SrNi2Si2 [I4/mmm] by MACE-MPA-0 (machine-learned potential) (remark: without LO-TO splitting) => highest zone-center phonon 290 cm-1
Mg2SiO4 [Fd-3m], Be substituting for Si, 1 in 4 by PBEsol => calculated widest gap near the Fermi level 4.659 eV, calculated gap between filled and empty levels 0.000 eV [expt.: undoped Mg2SiO4 (forsterite, Pnma): band gap 8.4 eV (single crystal)]
BaMo3Te3 [P6_3/m] by r2SCAN+SOC => density of states within about 0.4 eV of the Fermi level 0.520 states/eV per atom
Al7As6Sb [R3m], neutral Al-site vacancy (V_Al) (site 2 of 7), 42-site supercell, all Δμ = 0 relative to the elemental phases by AM05 (remark: doubtful: it includes the strain energy of another functional's geometry) => formation energy 2.42 eV
HfPd2Ag [P4/mmm], neutral H in an interstitial position (H_i), supercell size: 32 atoms by vdW-DF3-opt2 => density of states within about 0.4 eV of the Fermi level 0.370 states/eV per atom
Ti3WRu2, (110) film, about 9 Å thick, with Pt for the outermost Ru by vdW-DF-cx => work function 4.16 eV
L12 TiAl3 [Pm-3m], W substituting for Ti, 6.25% W by HSE06 => density of states within about 0.4 eV of the Fermi level 0.438 states/eV per atom
(0 1 0) Hf3Pt2PdZnIn2 surface [Amm2], t_film = 12.9 Å by HSE06 => density of states within about 0.2 eV of the Fermi level 0.447 states/eV per atom
In3BiTe4 [Pmmn], Pb substitutional on In (Pb_In) (site 2 of 2), 1 of 12 replaced by LDA => density of states within about 0.4 eV of the Fermi level 0.453 states/eV per atom
MgZn6Te7 [R3m], Al substitutional on Zn (Al_Zn) (site 5 of 6), 1 of 18 replaced by r2SCAN+D4 (remark: doubtful) => substitution energy 1.44 eV
AgSb2Te4 [R-3m] by r2SCAN (remark: doubtful: it includes the strain energy of another functional's geometry) => formation energy -0.10 eV/atom
Ni5Pd3B4 [Cm] by PBEsol (remark: doubtful: the cell and its end members may not have kept one structure) => energy of mixing from Pd2B and Ni2B in the Pnnm structure 72.66 meV/atom
perovskite ScVO3, neutral vanadium-site vacancy (v_V), supercell size: 40 atoms by r2SCAN => net spin moment of the cell 11 μB, largest spin moment on one atom 1.573 μB
AgZnCdGaTe4 [Pm] by PBEsol => mean distance from Cd to its 4 nearest neighbours 2.810 Å, mean distance from Zn to its 4 nearest neighbours 2.653 Å
PdAg [P-6m2] by BLYP => density of states within about 0.2 eV of the Fermi level 0.472 states/eV per atom, mean Fermi velocity 6.430 10⁵ m/s
ScTl2BiS4 [P2/m], Pb substitutional on Bi (Pb_Bi), 1 of 4 replaced by r2SCAN+SOC => substitution energy 0.24 eV
CaMn2NP [Cmcm], (100) surface, 7.1 Å film by r2SCAN => mean distance to the nearest neighbour 2.064 Å, distance between the film's outermost nuclei 5.565 Å, shortest distance between two atoms 1.790 Å
ZrIr2Ni [P4/mmm] by r2SCAN => density of states within about 0.4 eV of the Fermi level 0.725 states/eV per atom
Bi2CuO4 [P4/ncc], Sb substitutional on Bi (Sb_Bi), 1 of 8 replaced by WC (remark: not the ground state; doubtful: the run may have ended in a false, metastable or unconverged electronic or spin state) => net spin moment of the cell 0.004 μB, largest spin moment on one atom 0.001 μB
CeY3S6 [P2_1/m] by PBEsol => density of states within about 0.4 eV of the Fermi level 0.785 states/eV per atom, largest spin moment on one atom 0.818 μB
Cu3In [Immm] by LDA => calculated band gap 0.00 eV
Ba3SrPt [R-3m] by HISS => density of states within about 0.4 eV of the Fermi level 0.634 states/eV per atom
TaTi2O6 [P42/mnm], Cl substituting for O (site 1 of 2), 1 in 24 by HSE06 => density of states within about 0.4 eV of the Fermi level 0.040 states/eV per atom, spin polarisation near the Fermi level 79.73 %, net spin moment of the cell 5 μB, largest spin moment on one atom 0.637 μB
ZrNiSi [I4/mmm], (001) surface, 6.5 Å film by SevenNet-l3i5 (machine-learned potential) => surface energy 1.76 J/m2